Simulation summary

TM run on TiTaCo2Si2 (Amm2) finished: density of states within about 0.2 eV of the Fermi energy = 0.743 states/eV per atom
PBEsol run on strontium calcium telluride Sr2CaTe3 (P-3m1) finished: single-crystal elastic constant C13 = 26.58 GPa, single-crystal elastic constant C33 = 58.62 GPa, single-crystal elastic constant C44 = 30.84 GPa, Poisson's ratio (Hill) = 0.246, polycrystalline longitudinal sound velocity = 3.749 km/s, transverse acoustic velocity v_T in polycrystalline form = 2.176 km/s
r2SCAN run on potassium gallium bromide KGaBr3 (C2/m) finished: directional harmonic mean hole mass ⟨1/m_h*⟩⁻¹ = 1.732 m_0
HSE06 run on Al1 Ga1 In1 N4 Sc1 (Cm) finished: Γ-point frequency of the computational cell's topmost phonon branch = 695.0 1/cm
MACE-MPA-0 (machine-learned potential) run on iron cobalt aluminum silicide FeCo5Al3Si3 (Imm2) finished: transverse acoustic velocity v_T in polycrystalline form = 4.198 km/s, θ_D from elastic constants = 630.8 K
r2SCAN run on Y-Al compound Y3Al (Pm-3m) finished: V/N = 27.4 Å^3/atom
PBEsol run on Ba-Mg-Ga-Sn compound BaMgGaSn2 (I-4m2) finished: V/N = 27.7 Å^3/atom
PBEsol run on Ba2AuO2Cl (R-3m), +2% biaxial strain in the (11-20) plane (remark: without LO-TO splitting) finished: ω_max(Γ) = 584 1/cm
SCAN+rVV10 run on Ga1 Li1 O6 Si2 (C222) finished: directional harmonic mean hole mass ⟨1/m_h*⟩⁻¹ = 2.506 m_0
PBEsol run on O8 Si1 Sn6 (F-43m) finished: calculated E_g = 1.31 eV
PBEsol run on Rh-Sn compound Rh3Sn (Pm-3m) finished: bulk modulus K = 232 GPa
r2SCAN run on Hg1 Mn3 S2 Te2 (R3m) (remark: not the ground state; doubtful: two programs disagree under PBEsol) finished: cell parameter along the c axis = 41.90 angstrom
LDA run on Br1 Ga1 I1 (C2/m) finished: V/N = 33.5 Å^3/atom
WC run on C1 In2 O1 V4 (P-3m1) finished: V/N = 13.3 Å^3/atom
HSE06 run on In2AlAs2Sb (I-4m2) finished: calculated E_g = 0.76 eV
r2SCAN run on Ti-Cd-Sn compound TiCd2Sn (P4/mmm) finished: basal-plane ρ_e-ph at room temperature = 13.75 μΩ·cm, 300 K lattice-scattering resistivity along c = 18.66 μΩ·cm, dimensionless electron–phonon coupling λ_el-ph = 0.210, electron mean free path λ (300 K) = 12.29 nm
PET-MAD-S 1.6+D3(BJ) (machine-learned potential) run on magnesium cadmium zinc selenide Mg2Cd4ZnSe7 (R3m) finished: V/N = 26.7 Å^3/atom
r²SCAN+rVV10 run on ScTiCo2 (Cmmm) (remark: doubtful) finished: density of states within about 0.4 eV of the Fermi energy = 0.393 states/eV per atom, electron spin polarization in an energy window around E_F = 58.46 %, max. atomic spin moment m_s = 1.248 μB
r2SCAN run on C1 N2 Ta2 V1 (Cm) finished: dimensionless electron–phonon coupling λ_el-ph = 0.434, electron mean free path λ (300 K) = 3.560 nm
HSE06 run on W-Cr compound W3Cr5 (P4/mmm), using the V3Cr5 cell parameters finished: density of states within about 0.2 eV of the Fermi energy = 0.430 states/eV per atom
HSE06 run on Ca3Ag2Zn (Cmmm) finished: V/N = 26.0 Å^3/atom
HSE06 run on K4H2ClBr (P2/m), -1.5% biaxial strain in the (001) plane finished: calculated E_g = 4.66 eV
LDA run on manganese iron hafnium antimonide Mn2FeHf3Sb6 (P-31m) finished: net spin moment = 0.82 Bohr magnetons per atom
HSE06 run on Au2ZnSiS4 (Pmn21), -3.6% biaxial strain in the (001) plane, other dimensions held (remark: without LO-TO splitting) finished: ω_max(Γ) = 536 1/cm
PET-OMat-S (machine-learned potential) run on Sr-Zn-Y compound SrZn2Y (Fm-3m) finished: lowest zone-centre optic mode frequency (negative when imaginary) = 85.05 1/cm
HSE06 run on europium platinum silver germanide EuPtAgGe2 (I-4m2) (remark: not the ground state) finished: single-crystal elastic constant C13 = 70.86 GPa, single-crystal elastic constant C33 = 137.3 GPa, single-crystal elastic constant C44 = 43.65 GPa, max. atomic spin moment m_s = 6.973 μB, Poisson's ratio (Hill) = 0.311, polycrystalline longitudinal sound velocity = 3.729 km/s
HSE06 run on Sr2Li3Al4Si (P-4m2) (remark: doubtful: it includes the strain energy of another functional's geometry) finished: formation energy from the elements = -0.14 eV/atom
HSE06 run on SrVNO2 (P4mm) finished: bulk modulus K = 99 GPa
rVV10 run on Mo2 S4 Te2 W1 (Cm), uniaxially strained by -1% along [010] finished: distance from sulfur to the furthest atom in its first coordination sphere = 2.453 angstrom, avg. transverse strain ε_T = 0.256 %
r2SCAN run on potassium calcium cadmium telluride K2CaCd2Te4 (C2/m) finished: lowest zone-centre optic mode frequency (negative when imaginary) = 41.37 1/cm, mean electronic dielectric constant ε_∞ = 5.433, long-wavelength refractive index n_∞ averaged over polarisation directions = 2.331
SevenNet-l3i5 (machine-learned potential) run on beryllium zinc telluride BeZn3Te4 (P-43m), -0.75% (111) biaxial strain finished: V/N = 27.7 Å^3/atom
HSE06 run on Sc-Au-Zn compound ScAu4Zn (P-1) finished: calculated E_g = 0.00 eV